Calculations on an adlayer of CN on Si-terminated ZrSi2(021) (axes c < a < b) (0.92 nm² cell) with optB88-vdW//rev-vdW-DF2 (remark: not checked against measurements; lies above a mixture of thinner and denser layers in rev-vdW-DF2) yield an adlayer formation energy per adsorbate at 4.4 nm⁻², from CH$_{4}$(g), NH$_{3}$(g) and H$_{2}$(g) of 2.02 eV and an adlayer formation energy per adsorbate at 6.6 nm⁻², from CH$_{4}$(g), NH$_{3}$(g) and H$_{2}$(g) of 2.17 eV.

With ωB97M-V/SMD//B3LYP-D4, we obtain for solution-phase SiH(SiH$_{3}$)$_{2}$-H (in H2O) (before any attack on the bond shown by the dash) a WBI(Si–H_leaving) of 0.96, an IAO net charge q(Si) of the central atom of 0.20 e, an IAO charge on the leaving H of -0.11 e, a highest occupied molecular orbital (HOMO) energy of -9.796 eV and a lowest virtual orbital energy ε$_{L}$ (possibly a diffuse state) of 1.121 eV.

Calculations on the reaction Ru(tmm)(CO)3 → Ru(tmm)(CO)2* + CO* (Ru(tmm)(CO)3 = tricarbonyl(trimethylenemethane)ruthenium) at a full inhibitor layer of hexanethiol (bound by HexSH → C6H13S* + ½ H2; 5.6 per nm²), less one molecule per cell, on pristine TiN(100) (1.78 nm² cell) with optB88-vdW//r2SCAN+rVV10 (remark: not checked against measurements; a higher saddle may lie on the way; from a constrained structure, not a true saddle; its electronic state is in doubt) yield an energy barrier with respect to the adsorbed state of 2.45 eV.

With r2SCAN+rVV10, we obtain for one Ar atom in Si$_{27}$C$_{18}$O$_{45}$H$_{54}$ model of porous organosilicate glass (SiCOH) with two methyls for every three silicon atoms (at one cell's bottleneck, centred 2.52 Å from the nearest atom of the undisturbed glass, closest contact Ar to H 2.83 Å) (remark: the glass is a bond-switching model) a length of the diffusive jump over the energy barrier of 5.5 Å, a Δr$_{max}$ of the glass atoms (initial to final state of the jump) of 0.1 Å, a hopping barrier for that one jump from its shallower minimum, using coarser settings of 0.04 eV and a ΔE‡ for that one hop from the deeper to the shallower site (coarser settings) of 0.08 eV.

With harmonic transition-state theory on optB88-vdW//rev-vdW-DF2, we obtain for the reaction Ta(CH3O)* + H* → Ta* + CH3OH* on N-terminated ε-TaN(10-11) (remark: the same calculation in rev-vdW-DF2 missed its lab check on barriers; only an estimate, as no saddle converged) a common logarithm of the rate constant of the forward reaction in s⁻¹ per site, at 200 °C and unit coverages of -22.3, a common logarithm of the rate constant of the forward reaction in s⁻¹ per site, at 300 °C and unit coverages of -16.3, a common logarithm of the rate constant of the forward reaction in s⁻¹ per site, at 400 °C and unit coverages of -12.1 and a log10(k$_{rev}$/s⁻¹) at 300 °C, per site at unit coverages of 5.4.

With ωB97M-V with measured sublimation enthalpies, we obtain for the reaction Ni(tmeda)Cl2(g) + [Al(N(CH3)2)3]2(g) → Ni(s) + 2 Al(N(CH3)2)2Cl(g) + tmeda(g) + 2 CH3NCH2(g) + H2(g) (tmeda: tetramethylethylenediamine) (remark: this method missed its lab check) a heat of reaction at 298 K (ΔH) of 3.75 eV.

Calculations on a near-interface C dangling bond with three Si neighbours in SiO$_{2}$ on the polar 4H-SiC surfaces (0.8 Å into the 4H-SiC from interface 2, the C face, (000-1), of 4H-SiC against SiO2, total charge +1, reaction: among the atoms of C-H + H on an anion, a step that breaks C-H and C-H and forms H-H) with HISS (remark: one path at one site in one model; the same calculation in HSE06 missed its lab check) yield an energy of reaction (final minus initial state) of 2.19 eV.

Calculations on an extra F atom in amorphous Ta36Si14N50 (in one cell, at the highest saddle of the easiest endless path, with nearby atoms Si 1.88, Ta 2.07, Si 2.16 Å away) with r²SCAN (remark: a learned potential made the glass; no mode is imaginary here, as the unstable one also moves the host) yield a vibration frequency of the softest of the three fluorine modes in a static host of 81 cm⁻¹, a partial-Hessian vibrational frequency (only the F atom displaced, middle of three modes) of 407 cm⁻¹ and an ω$_{max}$ of the three F vibrational modes in the frozen-host approximation of 553 cm⁻¹.